crystal & symmetry & system & functional & remark & formation enthalpy [eV] \\
\hline
Ti$_{2}$HfC & Cmmm & Vac$_{\mathrm{Ti}}^{×}$, 36-atom cell, from the pure elements & PBEsol & - & 4.08 \\
PdCs$_{2}$H$_{4}$ & P4$_{2}$/mnm & H$_{\mathrm{i}}^{×}$, 28-atom cell, from the pure elements & HSE06 & - & 0.97 \\
Zr3Ni4Sb2As2 & Fmm2 & neutral As-on-Ni antisite, 33-atom cell, from the pure elements & r²SCAN+rVV10 & doubtful: it includes the strain energy of another functional's geometry & 1.76 \\
Mo$_{2}$VNb & Fm$\bar{3}$m & neutral vanadium-on-Nb antisite defect, 32-atom cell, from the pure elements & MS1 & doubtful: it includes the strain energy of another functional's geometry & -0.06 \\
Hg$_{4}$CdAs$_{2}$I$_{4}$ & P2$_{1}$ & As$_{\mathrm{Hg}}^{×}$ (site 3 of 4), 44-atom cell, from the pure elements & LDA & doubtful: it includes the strain energy of another functional's geometry & 1.50 \\
La$_{2}$Ca$_{3}$ & R$\bar{3}$m & La$_{\mathrm{Ca}}^{×}$ (next to 12 Ca), 35-atom cell, Ca-rich & HSE06 & doubtful: it includes the strain energy of another functional's geometry & 0.31 \\
Cu$_{6}$Ag & R$\bar{3}$ & Cu$_{\mathrm{Ag}}^{×}$, 28-atom cell, Cu-rich & PBEsol & - & 0.11 \\
SnCu$_{4}$Au & F$\bar{4}$3m & Au$_{\mathrm{Sn}}^{×}$, 24-atom cell, from the pure elements & HSE06 & doubtful: it includes the strain energy of another functional's geometry & 0.04 \\
Y2CS & R-3m & neutral C vacancy, 28-atom cell, from the pure elements & r²SCAN+D3(BJ)-ATM+SOC & - & 1.27 \\
NaCaLuH6 & P-6 & neutral Na-on-Ca antisite, 54-atom cell, from the pure elements & r2SCAN & - & 3.89 \\
La3ZnO6 & Cmc21 & neutral Zn-on-La antisite (site 1 of 2), 40-atom cell, from the pure elements & SevenNet-0 (machine-learned potential) & - & 8.43 \\
Pt$_{6}$Mg$_{2}$B & Fm$\bar{3}$m & Vac$_{\mathrm{Mg}}^{×}$, 36-atom cell, from the pure elements & r²SCAN+D3(BJ)-ATM & - & 3.73 \\
HgMg$_{3}$S$_{4}$ & Cmmm & Vac$_{\mathrm{Hg}}^{×}$, 32-atom cell, from the pure elements & MS0 & doubtful: it includes the strain energy of another functional's geometry & 1.52 \\
CuZr$_{2}$P & Amm2 & Vac$_{\mathrm{P}}^{×}$, 28-atom cell, from the pure elements & r2SCAN & - & 4.99 \\
AlInCaS$_{4}$ & Cmcm & H$_{\mathrm{i}}^{×}$, 28-atom cell, from the pure elements & LDA & doubtful: it includes the strain energy of another functional's geometry & 0.54 \\
Pt$_{6}$Y$_{2}$P & C2/m & Vac$_{\mathrm{Pt}}^{×}$ (next to 1 P), 36-atom cell, from the pure elements & HSE06 & doubtful: it includes the strain energy of another functional's geometry & 1.99 \\